Computed values

[PBE+D3(BJ)] SnZnS2, In substituting for Sn in a sheet, 25% In (remark: doubtful): vacuum work function = 5.42 eV
[rev-vdW-DF2] CuO(101) (P42/mmc), 7.7-Å-thick slab: vacuum work function = 5.63 eV; vs lab value: CuO (C2/c): work function = 5.34 eV (photoelectric threshold of semiconductor, surface possibly not fully clean)
[DFT-PBE] MoNi3(100) (Pmmn), 4.2-Å-thick slab: vacuum work function = 4.99 eV
[RPBE] NbN, (10-10)-oriented film, thickness ≈ 10 Å: vacuum work function = 3.47 eV